Computed values

| Crystal | Space group | Case | Theory | Remark | Result |
|---|---|---|---|---|---|
| zincblende Si<sub>0.5</sub>Ge<sub>0.5</sub> | No. 216 | Hg<sub>Si</sub> center, an ordered alloy, charge 0, spin 1, about C3v symmetry, nucleus: Si with 4 Ge at 2.39 to 2.41 Å, 2.39 Å from the atom with the most spin, mean of 6 alike | DD-PBE0 on HSE06 geometries | the ground state is unsure; the isotropic part lacks core polarization | isotropic hyperfine constant a(²⁹Si) -1.47 MHz; ²⁹Si anisotropic HFCC A<sub>aniso</sub> (A∥ = A<sub>iso</sub> + 2A_aniso) -1.87 MHz |
| gas-phase reaction [Y(SiH3)3]2 → 2 Y(SiH3)3 | - | - | a collision-limit estimate on CCSD(T)//PBE0-D3(BJ) | not checked against measurements | common logarithm of an upper bound on the high-pressure-limit rate constant in s⁻¹ at 200 °C -17.3; common logarithm of an upper bound on the high-pressure-limit rate constant in s⁻¹ at 300 °C -10.4; common logarithm of an upper bound on the high-pressure-limit rate constant in s⁻¹ at 400 °C -5.6 |
| β-Ga2O3 | C2/m | K on Ga's site, octahedral Ga site, charge -2, no free-carrier scattering, 1e20 defects/cm³, averaged over directions | r²SCAN + T-matrix and Boltzmann transport | this method missed its lab check on dopants that give free carriers; the defect's scattering is probably a little low | lattice thermal conductivity at room temperature with a boundary scattering length of 20 nm 5.11 W/mK; lattice thermal conductivity at room temperature with a boundary scattering length of 100 nm 7.82 W/mK; lattice thermal conductivity at room temperature with a boundary scattering length of 1000 nm 11.6 W/mK |
| β-Si<sub>3</sub>N<sub>4</sub>(10-10) with NH<sub>2</sub> and NH coverages of 4.5 and 4.5 nm⁻² | - | etch step (*N)3Si(NH2) + HCl(g) → (*N)3SiCl + NH3(g) (HCl replacing NH2), simulation cell of 1.32 nm² | HSE06-D3(BJ)//r²SCAN+rVV10 with a ωB97M-V cluster correction | r2SCAN+rVV10 missed its lab check on barriers; a higher saddle may lie on the way; a lower path may exist; the saddle covers only a later part of the step; the saddle covers only part of the step | energy barrier for the back reaction from the adsorbed product complex 0.63 eV |
| gas-phase abstraction MoH2(EtCp)2 + CH3 → MoH2(cyclo[C(CH2CH2)CHCHCHCH])(EtCp) + CH4 | - | - | ωB97M-V//ωB97X-D3(BJ) | this method missed its lab check on transition metals' reaction enthalpies | Δ<sub>r</sub>H(298 K) -14.1 kJ/mol; Gibbs free energy of reaction at 100 °C and 1 bar -13.7 kJ/mol; Gibbs free energy of reaction at 200 °C and 1 bar -13.6 kJ/mol; Gibbs free energy of reaction at 300 °C and 1 bar -13.4 kJ/mol; Gibbs free energy of reaction at 400 °C and 1 bar -13.2 kJ/mol |
| F on O's site in amorphous InGaZnO4 | - | at an O site originally bonded to Ga at 1.90 Å, Zn at 2.13 Å, In at 2.18 Å, In at 2.25 Å | HISS | a learned potential made the glass; not checked against measurements; one site in one model | Fermi level, counted upwards from the conduction band minimum, at which the ion takes two electrons and parts into a neutral O vacancy and a distant ion (charge +1) 0.37 eV |
| AlH(CH<sub>3</sub>)<sub>2</sub>Cl* → Al(CH<sub>3</sub>)<sub>2</sub>Cl* + H* step on the (101) face of Al/Cu-terminated θ-CuAl<sub>2</sub> | - | - | rev-vdW-DF2 | this method puts whole depositions too far uphill; a bond is so stretched that an adsorbate may be little more than its pieces | surface reaction energy ΔE, each adsorbate in its own cell -0.19 eV |
| monoclinic ZrO<sub>2</sub> | No. 14 | Nb<sub>Zr</sub>-Cl<sub>O</sub> pair, charge -1, spin 1/2, on the O site with 3 Zr at a mean 2.09 Å, about C1 symmetry, nucleus: Zr with 7 O at 2.06 to 2.30 Å, 3.4 Å from the atom with the most spin | HSE06 | not checked against measurements; the sign means little, as η is near 1 | C<sub>Q</sub>(⁹¹Zr) -23.0 MHz; EFG asymmetry parameter η 0.99 |
| gaseous Te(NEt2)(OH) | - | name: (diethylamido)(hydroxo)tellurium | B2GP-PLYP-D3(BJ)//ωB97X-D3(BJ) | not checked against measurements; the ion is at best metastable | adiabatic ionization energy 7.29 eV |
| LiF(100) | - | ligand transfer F* + SiHCl(CH3)2 → H* + SiFCl(CH3)2, which hands H to a top Li atom (originally bonded to 5 F), 1.18 nm² cell | r²SCAN+rVV10 | a surface atom is also pulled from its site; the product has a lower form | reaction ZPE change, ΔZPE_rxn (separated products minus separated reactants) -0.01 eV |
| gaseous Hf(vinyl)4 | - | name: tetravinylhafnium | binary-encounter-Bethe (BEB) theory on G0W0 levels//ωB97X-D3(BJ) | not checked against measurements | peak electron-impact total ionization cross section (TICS) 26.9 Å²; position of the maximum in the electron ionisation cross-section 68 eV |
| reaction Ru(EtCp)(dmpd)* → Ru(EtCp)* + dmpd* on Ru(10-15) precovered with 1.2 dmpd per nm² | - | 1.69 nm² cell, dmpd: 2,4-dimethylpentadienyl | rev-vdW-DF2 | this method missed its lab check on clean surfaces' barriers | transition-state energy relative to the adsorbed reactant 0.15 eV; transition-state level on the energy profile, with the gas-phase reactant as zero -2.02 eV |